We ran PBEsol + Landauer transport on carbon interstitial in the asymmetric 61.9° (1 5̄ 5)/(7̄ 1̄ 1) coincidence boundary (Σ17) of bcc molybdenum (site ranked 2 of 64 from the most stable by a learned potential, 0.71 solute atoms per nm²) (remark: the same calculation in r2SCAN missed its lab check on pure metals' clean boundaries) and found that its specific resistance added to the clean boundary's is -0.011 fΩ m², its specific resistance is 0.887 fΩ m², its mean electron reflection probability (incident from the (1 -5 5) grain) is 51.3 %, its mean electron reflection probability (incident from the (-7 -1 1) grain) is 53.7 % and its Landauer conductance per area is 0.5912 ×10¹⁵ S/m². When near-interface W_In after H addition in a stack of amorphous Al₂O₃ on (001)-oriented bixbyite In₂O₃ (3.7 Å into the bixbyite In2O3 from interface 1) is calculated with HISS (remark: one site in one model; the passivant doesn't stay bonded at the defect; not checked against measurements), the binding energy (positive if bound) relative to a free H atom (charge +3 before and after) is 2.47 eV, the binding energy (positive if bound) relative to a free H atom (charge +2 before and after) is 1.96 eV, the binding energy (positive if bound) relative to a free H atom (Fermi level at the VBM of bixbyite In2O3) is 4.84 eV, the binding energy (positive if bound) relative to a free H atom (Fermi level at mid-gap of bixbyite In2O3) is 3.06 eV and the binding energy (positive if bound) relative to a free H atom (Fermi level at the CBM of bixbyite In2O3) is 1.96 eV. When the surface step CCHCHCO* + O* → CCCHCO* + OH* on the (110) face of tungsten is calculated with r²SCAN+rVV10//rev-vdW-DF2 (remark: the same calculation in rev-vdW-DF2 missed its lab check; the barrier may be too low, as DFT didn't follow the whole path), the activation barrier from the separately adsorbed reactants is 2.29 eV. We ran HSE06 on r²SCAN geometries on an O atom (bonded to 1 In and 2 Ga; 3.90 Å from the defect) at an O vacancy holding one H (charge -1; as H on metal; the missing O was bonded to 1 In and 3 Zn; nearest metals In at 1.6 Å, In at 1.8 Å, Zn at 2.0 Å, Zn at 3.6 Å and In at 3.9 Å) in amorphous InGaZnO₄ quenched at 270 K/ps (remark: such values missed their lab check; a learned potential made the glass; metals trap two of the electrons, and in HSE06 such forms are almost never as stable as charge +1; includes a lasting rearrangement of the glass) and found that its quadrupole coupling C_Q of ¹⁷O is 5.45 MHz.